DFT results

PdCuY2 (No. 225) | DFT (PBEsol) | formation energy: -0.54 eV atom⁻¹
ScBiSe (I4/mmm) | SOGGA11 | bulk modulus K: 68 GPa
Hf2ZrGa3Al6 (Fmmm) | HISS+SOC | mean atomic volume: 17.1 Å³ per atom
Pt3Cd (Pm-3m), +1.6% biaxial strain in the (001) plane, other dimensions held | DFT-LDA (remark: without LO-TO splitting) | highest-frequency Γ mode without LO–TO splitting: 191 cm-1
SrLaKF6 (No. 143) | DFT-LDA | calculated min. direct gap: 6.670 eV
Ag2La2Mg2SiGe3 (No. 5) | r2SCAN meta-GGA | mean atomic volume: 21.2 Å³ per atom
In2GeBi2 (No. 12) | r2SCAN meta-GGA | mean atomic volume: 27.8 Å³ per atom
Zn4MgS4Te (No. 160) | PET-MAD-S 1.6+D3(BJ) (machine-learned potential) (remark: without LO-TO splitting) | highest-frequency Γ mode without LO–TO splitting: 389 cm-1
AlIn3NAs3 (No. 25), at 2 GPa | HSE06 hybrid DFT | lowest Γ-point phonon frequency excluding acoustic modes (imaginary reported as negative): 39.01 cm-1
molybdenum monophosphide (No. 63), on the lattice of CrP | HSE06 hybrid DFT | lowest Γ-point phonon frequency excluding acoustic modes (imaginary reported as negative): 194.1 cm-1
Ti3Ta2C2N3 (No. 187) | MACE-MPA-0 (machine-learned potential) | arithmetic mean of the Voigt and Reuss shear moduli: 94.20 GPa | E_VRH: 254.7 GPa | elastic stiffness c11: 510.0 GPa | elastic stiffness c12: 197.9 GPa | elastic stiffness c13: 137.8 GPa | elastic stiffness c33: 614.3 GPa
molybdenum boron carbide (No. 38) | HSE06 hybrid DFT | calculated electronic band gap: 0.00 eV; vs expt.: MoC0.5B0.5 (alloy, orthorhombic, Cmcm): band gap 0 eV (a metal, no gap)